Calculated properties

Bi2MgIrO6 (P21/c) by r²SCAN -> Bi 6s contribution to N(E_F) in states per eV per Bi atom 0.009, Bi 6p contribution to N(E_F) in states per eV per Bi atom 0.028, Ir 5d contribution to N(E_F) in states per eV per Ir atom 0.56, O 2p contribution to N(E_F) in states per eV per O atom 0.057
Pd4Au5Bi (C2/m) by r²SCAN -> Pd 4d contribution to N(E_F) in states per eV per Pd atom 0.27, Au 5d contribution to N(E_F) in states per eV per Au atom 0.094, Bi 6s contribution to N(E_F) in states per eV per Bi atom 0.062, Bi 6p contribution to N(E_F) in states per eV per Bi atom 0.45
Ca3Ag3AsP2 (P-62m) by r²SCAN -> Ca 3d contribution to N(E_F) in states per eV per Ca atom 0.001, Ag 4d contribution to N(E_F) in states per eV per Ag atom 0.001, As 4s contribution to N(E_F) in states per eV per As atom 0.002, As 4p contribution to N(E_F) in states per eV per As atom 0.009, P 3p contribution to N(E_F) in states per eV per P atom 0.002
LaMg2Bi3 (Pmc21) by r²SCAN+rVV10 -> La 5d contribution to N(E_F) in states per eV per La atom 0.13, La 4f contribution to N(E_F) in states per eV per La atom 0.030, Bi 6s contribution to N(E_F) in states per eV per Bi atom 0.006, Bi 6p contribution to N(E_F) in states per eV per Bi atom 0.13